Computed values

ωB97M-V/SMD//B3LYP-D4 with no outer waters gives aqueous [Sn(HO2)(OH)4(H2O)]⁻ (octahedral, singlet, ligand bound by 1 O, protonated at O; ligand, in any protonation state: peroxide) an E_HOMO of -9.322 eV, a LUMO eigenvalue (state may have diffuse character) of 0.456 eV, an implicit-solvent free energy of solvation of -318.5 kJ mol⁻¹ and a total dipole moment (COM origin) of 5.14 D.

ωB97M-V/SMD//B3LYP-D4 with no outer waters gives aqueous [Cu(C7H6N2)(OH)] (linear, singlet, ligand bound by 1 ring N, protonated at ring N; ligand, in any protonation state: benzimidazole) an E_HOMO of -8.828 eV, a LUMO eigenvalue (state may have diffuse character) of 0.860 eV, an implicit-solvent free energy of solvation of -102.0 kJ mol⁻¹ and a total dipole moment of 13.58 D.

ωB97M-V/SMD//B3LYP-D4 with no outer waters gives aqueous [PtCl5(H2O)]⁻ (octahedral, singlet) an E_HOMO of -9.880 eV, a LUMO eigenvalue (state may have diffuse character) of -1.309 eV, an implicit-solvent free energy of solvation of -230.9 kJ mol⁻¹ and a total dipole moment (COM origin) of 7.73 D.

ωB97M-V/SMD//B3LYP-D4 with no outer waters gives aqueous C2H4N4 (singlet, protonated at ring N; ligand, in any protonation state: 3-amino-1,2,4-triazole) an E_HOMO of -8.644 eV, a LUMO eigenvalue (state may have diffuse character) of 1.263 eV, an implicit-solvent free energy of solvation of -58.5 kJ mol⁻¹ and a total dipole moment of 2.88 D.

ωB97M-V/SMD//B3LYP-D4 with no outer waters predicts that [Zn(P2O7)(H2O)4]²⁻(aq) (octahedral, singlet, ligand bound by 2 phosphoryl O; ligand, in any protonation state: pyrophosphate) has an E_HOMO of -9.387 eV, a LUMO eigenvalue (state may have diffuse character) of 0.540 eV, an implicit-solvent free energy of solvation of -1108.4 kJ mol⁻¹ and a total dipole moment (COM origin) of 33.16 D.

ωB97M-V/SMD//B3LYP-D4 with no outer waters predicts that the aqueous [In(C3H5O3)(H2O)4]²⁺ ion (octahedral, singlet, ligand bound by 1 alcohol OH and 1 carboxyl O, protonated at coordinated alcohol O; ligand, in any protonation state: L-lactate) has an E_HOMO of -10.553 eV, a LUMO eigenvalue (state may have diffuse character) of -0.075 eV, an implicit-solvent free energy of solvation of -1078.9 kJ mol⁻¹ and a total dipole moment (COM origin) of 23.11 D.

ωB97M-V/SMD//B3LYP-D4 with no outer waters predicts that aqueous [Cu(C3H3NS)(H2O)3]⁺ (distorted tetrahedral, singlet, ligand bound by 1 ring N; ligand, in any protonation state: thiazole) has an E_HOMO of -8.563 eV, a LUMO eigenvalue (state may have diffuse character) of 0.498 eV, an implicit-solvent free energy of solvation of -246.7 kJ mol⁻¹ and a total dipole moment (COM origin) of 4.84 D.

ωB97M-V/SMD//B3LYP-D4 with no outer waters gives aqueous [Ta(OH)4(H2O)2]⁺ (distorted octahedral, singlet) an E_HOMO of -11.487 eV, a LUMO eigenvalue (state may have diffuse character) of 0.539 eV, an implicit-solvent free energy of solvation of -391.4 kJ mol⁻¹ and a total dipole moment (COM origin) of 14.19 D.

ωB97M-V/SMD//B3LYP-D4 with no outer waters gives [Co(NH3)(OH)(H2O)4]⁺(aq) (octahedral, quartet) (remark: a structure keeps a stray imaginary mode) an E_HOMO of -9.298 eV, a LUMO eigenvalue (state may have diffuse character) of 0.506 eV, an implicit-solvent free energy of solvation of -347.5 kJ mol⁻¹ and a total dipole moment (COM origin) of 5.27 D.

ωB97M-V/SMD//B3LYP-D4 with no outer waters predicts that [Ni(NH2O)(H2O)5]⁺(aq) (octahedral, triplet, ligand bound by 1 amine N; ligand, in any protonation state: hydroxylamine) has an E_HOMO of -8.746 eV, a LUMO eigenvalue (state may have diffuse character) of 0.554 eV, an implicit-solvent free energy of solvation of -344.7 kJ mol⁻¹ and a total dipole moment (COM origin) of 8.42 D.

ωB97M-V/SMD//B3LYP-D4 with no outer waters gives aqueous [VF2(OH)(H2O)3]⁺ (octahedral, doublet) an E_HOMO of -11.200 eV, a LUMO eigenvalue (state may have diffuse character) of -1.419 eV, an implicit-solvent free energy of solvation of -369.6 kJ mol⁻¹ and a total dipole moment (COM origin) of 12.14 D.

ωB97M-V/SMD//B3LYP-D4 with no outer waters predicts that the aqueous [Pd(OH)2(H2O)4]²⁺ ion (octahedral, singlet) has an E_HOMO of -11.614 eV, a LUMO eigenvalue (state may have diffuse character) of -2.454 eV, an implicit-solvent free energy of solvation of -1015.0 kJ mol⁻¹ and a total dipole moment (COM origin) of 8.01 D.

ωB97M-V/SMD//B3LYP-D4 with no outer waters predicts that the aqueous [Y(HO2)(H2O)6]²⁺ ion (distorted dodecahedral, singlet, ligand bound by 1 O and 1 OH, protonated at coordinated O; ligand, in any protonation state: peroxide) has an E_HOMO of -9.995 eV, a LUMO eigenvalue (state may have diffuse character) of 0.335 eV, an implicit-solvent free energy of solvation of -970.8 kJ mol⁻¹ and a total dipole moment (COM origin) of 12.91 D.

ωB97M-V/SMD//B3LYP-D4 with no outer waters predicts that [WO(OH)5]²⁻(aq) (octahedral, doublet) has an E_HOMO of -6.751 eV, a LUMO eigenvalue (state may have diffuse character) of 0.975 eV, an implicit-solvent free energy of solvation of -928.5 kJ mol⁻¹ and a total dipole moment (COM origin) of 3.05 D.

ωB97M-V/SMD//B3LYP-D4 with no outer waters predicts that [Si(C6H5O)(OH)3]⁰(aq) (tetrahedral, singlet, ligand bound by 1 phenolic O; ligand, in any protonation state: phenolate) has an E_HOMO of -8.834 eV, a LUMO eigenvalue (state may have diffuse character) of 0.649 eV, an implicit-solvent free energy of solvation of -55.9 kJ mol⁻¹ and a total dipole moment of 1.01 D.

ωB97M-V/SMD//B3LYP-D4 with no outer waters gives [Hf(C6H5O7)(OH)(H2O)3]⁰(aq) (distorted capped trigonal prismatic, singlet, ligand bound by 1 alcohol O and 2 carboxyl O, protonated at carboxyl O; ligand, in any protonation state: citrate) an E_HOMO of -9.803 eV, a LUMO eigenvalue (state may have diffuse character) of 0.550 eV, an implicit-solvent free energy of solvation of -339.3 kJ mol⁻¹ and a total dipole moment of 22.39 D.

ωB97M-V/SMD//B3LYP-D4 with no outer waters gives the [Cu(CN)4]³⁻ trianion in the aqueous phase (tetrahedral, singlet, ligand bound by 4 C; ligand, in any protonation state: cyanide) an E_HOMO of -8.150 eV, a LUMO eigenvalue (state may have diffuse character) of 1.569 eV, an implicit-solvent free energy of solvation of -1516.0 kJ mol⁻¹ and a total dipole moment (COM origin) of 0.02 D.

ωB97M-V/SMD//B3LYP-D4 with no outer waters gives [Co(C2H2O2S)(H2O)4]⁰(aq) (octahedral, quartet, ligand bound by 1 carboxyl O and 1 thiol S; ligand, in any protonation state: thioglycolate) an E_HOMO of -7.917 eV, a LUMO eigenvalue (state may have diffuse character) of 0.532 eV, an implicit-solvent free energy of solvation of -234.0 kJ mol⁻¹ and a total dipole moment of 20.38 D.

ωB97M-V/SMD//B3LYP-D4 with no outer waters gives aqueous [Al(C6H16NO3)(OH)(H2O)4]³⁺ (octahedral, singlet, ligand bound by 1 alcohol OH, protonated at alcohol O ×2, amine N and coordinated alcohol O; ligand, in any protonation state: triethanolamine) an E_HOMO of -10.777 eV, a LUMO eigenvalue (state may have diffuse character) of 0.362 eV, an implicit-solvent free energy of solvation of -1645.6 kJ mol⁻¹ and a total dipole moment (COM origin) of 7.26 D.

ωB97M-V/SMD//B3LYP-D4 with no outer waters predicts that [AlF2(OH)(H2O)3]⁰(aq) (octahedral, singlet) has an E_HOMO of -10.550 eV, a LUMO eigenvalue (state may have diffuse character) of 0.493 eV, an implicit-solvent free energy of solvation of -176.0 kJ mol⁻¹ and a total dipole moment of 10.35 D.

ωB97M-V/SMD//B3LYP-D4 with no outer waters gives [Cd(C2H3O2)(H2O)6]⁺(aq) (pentagonal bipyramidal, singlet, ligand bound by 1 carboxyl O; ligand, in any protonation state: acetate) an E_HOMO of -10.295 eV, a LUMO eigenvalue (state may have diffuse character) of 0.337 eV, an implicit-solvent free energy of solvation of -374.0 kJ mol⁻¹ and a total dipole moment (COM origin) of 15.74 D.

ωB97M-V/SMD//B3LYP-D4 with no outer waters gives the aqueous [Ce(HSO4)(H2O)7]²⁺ ion (square antiprismatic, doublet, ligand bound by 1 sulfuryl O, protonated at sulfuryl O; ligand, in any protonation state: sulfate) an E_HOMO of -9.427 eV, a LUMO eigenvalue (state may have diffuse character) of 0.207 eV, an implicit-solvent free energy of solvation of -1155.1 kJ mol⁻¹ and a total dipole moment (COM origin) of 28.27 D.

ωB97M-V/SMD//B3LYP-D4 with no outer waters predicts that aqueous C6H21N4³⁺ (singlet, protonated at amine N ×3; ligand, in any protonation state: triethylenetetramine) has an E_HOMO of -9.560 eV, a LUMO eigenvalue (state may have diffuse character) of 0.786 eV, an implicit-solvent free energy of solvation of -1751.5 kJ mol⁻¹ and a total dipole moment (COM origin) of 14.19 D.

ωB97M-V/SMD//B3LYP-D4 with no outer waters gives the aqueous [Cr(NH3)4(OH)(H2O)]²⁺ ion (octahedral, quartet) an E_HOMO of -9.950 eV, a LUMO eigenvalue (state may have diffuse character) of 0.469 eV, an implicit-solvent free energy of solvation of -896.8 kJ mol⁻¹ and a total dipole moment (COM origin) of 9.19 D.